Calculated properties

[r2SCAN] Hf3ZrO [Cm, #8]: volume = 18.6 Å³ per atom